Computed values

r2SCAN on r2SCAN+rVV10 geometries predicts that a C atom (bonded to 2 F and C, and to O of the surface) of intact adsorbed hexafluorobutadiene on (2×2)-O_hcp/Ru(0001) at θ_O = 0.25 (adsorption density 0.99 nm⁻²) (remark: at best metastable, as a reacted form is lower; a bond of the surface opens) has a ground-state Bader charge of C of 1.85 e, a Bader atomic charge q(C) in the core-hole final state, hole charge counted of 0.73 e and an adsorbate's uptake of Bader electrons in response to core ionisation (overstates the charge transfer) of 1.18.
r2SCAN on r2SCAN+rVV10 geometries gives a C atom (bonded to 3 H and N; C-N 1.48 Å) of intact adsorbed (3-dimethylaminopropyl)dimethylindium on bare a-InGaZnO₄ (adsorption density 0.86 nm⁻²) (remark: one small patch, and a learned potential made the glass; partly dissociated, with a bond stretched by over 18%; at best metastable, as a reacted form is lower) a ground-state Bader charge of C of 0.26 e, a Bader atomic charge q(C) in the core-hole final state, hole charge counted of -0.79 e and an adsorbate's uptake of Bader electrons in response to core ionisation (overstates the charge transfer) of 0.11.
r2SCAN on r2SCAN+rVV10 geometries gives a C atom (in C9H23HfN3; bonded to 2 H, N and C; one of 2 alike) of the adsorbed product of the step O-Hf(NEtMe)3* + H → O-Hf(NEtMe)2(NMeCHMe)* + H2 (earlier: Hf(NEtMe)4 binds at O-H and loses NEtMe as HNEtMe) on α-cristobalite SiO₂ (101) with silanol number α_OH = 4.9 nm⁻² (single silanols) (adsorption density 0.61 nm⁻²) (remark: the product may have lower forms) a ground-state Bader charge of C of 0.46 e, a Bader atomic charge q(C) in the core-hole final state, hole charge counted of -0.72 e, an adsorbate's uptake of Bader electrons in response to core ionisation (overstates the charge transfer) of 0.07 and a spread of initial-state C 1s binding-energy shifts over like sites (maximum minus minimum) of 0.20 eV.
r2SCAN on r2SCAN+rVV10 geometries predicts that a C atom (in CH3O3S; bonded to 3 H and S) of reacted MeSO3H (split into CH3O3S (on Hf) and H (on O)) on HfO₂(1̄11) (monoclinic, hydroxylated, 2.3 terminal OH nm⁻² + 2.3 bridging OH nm⁻²) (adsorption density 0.76 nm⁻²) (remark: other products may be lower) has a ground-state Bader charge of C of -0.17 e, a Bader atomic charge q(C) in the core-hole final state, hole charge counted of -1.18 e and an adsorbate's uptake of Bader electrons in response to core ionisation (overstates the charge transfer) of 0.13.
r2SCAN on r2SCAN+rVV10 geometries predicts that a C atom (bonded to 3 H and N; one of 6 alike) of intact adsorbed SiH(NMe2)3 on Si(100)-p(2×2) (clean, buckled dimers) (adsorption density 0.85 nm⁻²) (remark: at best metastable, as a reacted form is lower) has a ground-state Bader charge of C of 0.41 e, a Bader atomic charge q(C) in the core-hole final state, hole charge counted of -0.73 e, an adsorbate's uptake of Bader electrons in response to core ionisation (overstates the charge transfer) of 0.20 and a spread of initial-state C 1s binding-energy shifts over like sites (maximum minus minimum) of 0.28 eV.
r2SCAN on r2SCAN+rVV10 geometries predicts that a C atom (in C6H13S; bonded to 2 H and 2 C; C-C 1.52 Å; one of 3 alike) of reacted HexSH (split into C6H13S (on Mo) and H (on Mo)) on p(2×1)-O/Mo(110) (0.5 ML, threefold hollow) (adsorption density 0.89 nm⁻²) (remark: other products may be lower) has a ground-state Bader charge of C of 0.02 e, a Bader atomic charge q(C) in the core-hole final state, hole charge counted of -1.09 e, an adsorbate's uptake of Bader electrons in response to core ionisation (overstates the charge transfer) of 0.31 and a spread of initial-state C 1s binding-energy shifts over like sites (maximum minus minimum) of 0.15 eV.
r2SCAN on r2SCAN+rVV10 geometries gives a C atom (in C2H5; bonded to 3 H and C) of reacted ZnEt2 (split into C2H5Zn (on Cu) and C2H5 (on Cu)) on uncovered (111) face of copper (adsorption density 0.67 nm⁻²) (remark: other products may be lower) a ground-state Bader charge of C of -0.03 e, a Bader atomic charge q(C) in the core-hole final state, hole charge counted of -1.11 e and an adsorbate's uptake of Bader electrons in response to core ionisation (overstates the charge transfer) of 0.47.
r2SCAN on r2SCAN+rVV10 geometries gives a C atom (bonded to 3 H and Si; C-Si 1.88 Å; one of 2 alike) of intact adsorbed trimethyl(pyrrolidino)silane on amorphous Al2O3 with 7.2 OH per nm² (coverage 0.90 per nm²) (remark: one small patch, and a learned potential made the glass; the surface is metastable, as it has a lower form; a bond of the surface opens) a ground-state Bader charge of C of -0.74 e, a Bader atomic charge q(C) in the core-hole final state, hole charge counted of -1.39 e and an adsorbate's uptake of Bader electrons in response to core ionisation (overstates the charge transfer) of 0.08.